Computed values

According to LDA, lead(II) oxide in #216 has an energy relative to the P4/nmm phase of 271.7 meV per atom. At the RPA@r²SCAN level, HfMoNb in #107 shows an energy relative to the P4/nmm phase of -3.14 meV per atom.